At the optB88-vdW//rev-vdW-DF2 level, CH3NH2 adsorbed on Si/Ti-terminated Ti5Si3(0001) (remark: the same calculation in rev-vdW-DF2 missed its lab check on binding energies; the program warned about an electronic state) shows a harmonic free energy of adsorption at 10 Pa (200 °C) of -0.19 eV, a harmonic free energy of adsorption at 10 Pa (300 °C) of 0.05 eV and a harmonic free energy of adsorption at 10 Pa (400 °C) of 0.29 eV.
At the r2SCAN+rVV10//rev-vdW-DF2 level, cyclo[CH2CHCHCH2CHCHCHCH]/θ-CuAl2(101), Al/Cu termination (remark: the same calculation in rev-vdW-DF2 missed its lab check on binding energies; the surface itself rearranges) shows a harmonic free energy of adsorption at 10 Pa (200 °C) of 0.14 eV, a harmonic free energy of adsorption at 10 Pa (300 °C) of 0.43 eV and a harmonic free energy of adsorption at 10 Pa (400 °C) of 0.73 eV.
According to r2SCAN+rVV10//rev-vdW-DF2, Al(N(CH3)2)2Cl adsorbed on Al/Cu-terminated η2-CuAl(001) (axes b < c < a) (remark: the same calculation in rev-vdW-DF2 missed its lab check on binding energies) has a harmonic free energy of adsorption at 10 Pa (200 °C) of -1.76 eV, a harmonic free energy of adsorption at 10 Pa (300 °C) of -1.43 eV and a harmonic free energy of adsorption at 10 Pa (400 °C) of -1.11 eV.
According to rev-vdW-DF2, the aluminum acetylacetonate species Al(acac)(CH3)2 on Rh(100) (acac: acetylacetonate) (remark: this method missed its lab check on binding energies) has a harmonic free energy of adsorption at 10 Pa (200 °C) of -0.83 eV, a harmonic free energy of adsorption at 10 Pa (300 °C) of -0.49 eV and a harmonic free energy of adsorption at 10 Pa (400 °C) of -0.16 eV.
At the optB88-vdW//rev-vdW-DF2 level, CH2CHNCH2 adsorbed on Al-terminated NiAl(100) (remark: the same calculation in rev-vdW-DF2 missed its lab check on binding energies) shows a harmonic free energy of adsorption at 10 Pa (200 °C) of -1.99 eV, a harmonic free energy of adsorption at 10 Pa (300 °C) of -1.69 eV and a harmonic free energy of adsorption at 10 Pa (400 °C) of -1.40 eV.
At the optB88-vdW//rev-vdW-DF2 level, Al(CH3)2Cl adsorbed on Al/Ru-terminated RuAl(110) (remark: the same calculation in rev-vdW-DF2 missed its lab check on binding energies; some starts fell apart, so it may be short-lived) shows a harmonic free energy of adsorption at 10 Pa (200 °C) of -0.52 eV, a harmonic free energy of adsorption at 10 Pa (300 °C) of -0.24 eV and a harmonic free energy of adsorption at 10 Pa (400 °C) of 0.03 eV.
At the optB88-vdW//rev-vdW-DF2 level, SiBr3CH3* on Si-terminated Mo5Si3(110) (remark: the same calculation in rev-vdW-DF2 missed its lab check on binding energies; an adsorbed state has a lower form, perhaps behind a barrier) shows a harmonic free energy of adsorption at 10 Pa (200 °C) of 0.69 eV, a harmonic free energy of adsorption at 10 Pa (300 °C) of 0.94 eV and a harmonic free energy of adsorption at 10 Pa (400 °C) of 1.20 eV.
At the rev-vdW-DF2 level, H2* on Al-terminated Ni2Al3(10-11) (remark: this method missed its lab check on binding energies) shows a harmonic free energy of adsorption at 10 Pa (200 °C) of 0.63 eV, a harmonic free energy of adsorption at 10 Pa (300 °C) of 0.76 eV and a harmonic free energy of adsorption at 10 Pa (400 °C) of 0.89 eV.